Compound; Space group; System; Functional; Result
AlIn5N5As; P1, No. 1; Ga incorporated on the In sublattice (site 3 of 5), 1 in 10; r2SCAN+D3(BJ); D(E) averaged from about 0.4 eV below to about 0.4 eV above EF 0.063 states/eV per atom
Nb2Ti; I4/mmm, No. 139; Ta incorporated on the Ti sublattice, 1 in 9; PET-OMAD-S (machine-learned potential); substitutional energy -0.1 eV